Task: estimate the PBE result for Al₃GaZn₂O₈ (Cm, #8).
Answer: mean electron mass 0.30 m_e

Q: What does PBE give for Sr₂OCl₂ (Cmmm, #65)?
A: The mean electron mass is 0.52 m_e.

Q: What does r2SCAN give for t-zirconia?
A: The lowest optical phonon at the zone centre (negative if imaginary) is 102.9 cm⁻¹.

Task: estimate the PBE+D3(BJ) result for ReMo₂WS₈ (Pmm2, #25) (uniaxial [001] strain of +0.75%).
Answer: density of states within about 0.4 eV of the Fermi level 0.235 states/eV per atom, energy relative to the unstrained cell 0.526 meV/atom and uniaxial stress, positive in tension 1.376 GPa

Q: What does PBEsol give for Ni₃Mg₃As₄ (P4̄3m, #215)?
A: The density is 5.050 g/cm³, the mean distance to the nearest neighbour is 2.429 Å, the lattice constant a is 5.651 Å and the mean distance from the Ni site to its 4 nearest neighbours is 2.323 Å.

Task: estimate the PBE result for MoW₄N₅ (P6̄m2, #187) (+1.6% biaxial strain parallel to (0001)).
Answer: density of states within about 0.2 eV of the Fermi level 0.552 states/eV per atom

Task: estimate the r2SCAN+D3(BJ)-ATM result for Sr2TiSnO6 (Pmm2) (remark: doubtful).
Answer: mean electron mass 1.13 m_e

Task: estimate the LDA result for Al2AsSb (R3m) (-1% biaxial strain in the (11-20) plane).
Answer: energy relative to the unstrained cell 2.099 meV/atom and mean in-plane stress, positive in tension -1.335 GPa